Computed values

## TaCrC2 [R-3m]
MACE-MPA-0 (machine-learned potential) results
remark: without LO-TO splitting
highest zone-center phonon frequency: 600 cm-1